DFT results

Q: What does r2SCAN give for orthorhombic CdPb2SnTe4 (space group Cccm, No. 66) (-1.6% uniaxial deformation along [100])?
A: The volume is 32.2 Å3/atom.